First-principles data

formula & symmetry & method & least pitch of two waveguides at 633 nm [nm] \\
\hline
monoclinic CaLaNb$_{2}$O$_{3}$N$_{3}$ & No. 6 & MPB, on r²SCAN with the gap of HSE06 & 576 \\